compound; case; theory; remark; Δγ_GB (specific resistance change from the clean GB) [fΩ m²]; RA product [fΩ m²]; mean probability of electron backscattering at the interface [%]; Landauer conductance divided by cross-sectional area [×10¹⁵ S/m²]
nitrogen at a Σ7 (321)[1̄11] symmetrical tilt grain boundary in face-centered cubic iridium; interstitial, 1.21 solute atoms/nm²; PBEsol + Landauer transport; "the same calculation in r2SCAN missed its lab check on pure metals' clean boundaries; may not be converged"; -0.026; 0.698; 58.5; 0.8384
Zn at the Σ3 (112) coherent twin (symmetric tilt about [11̄0]) in bcc W; substitutional at W site, 1.36 solute atoms/nm²; PBEsol with spin–orbit coupling + Landauer transport; "the same calculation in r2SCAN missed its lab check on pure metals' clean boundaries; the functionals differ widely on the added resistance; may not be converged"; 0.080; 1.27; 49.8; 0.3926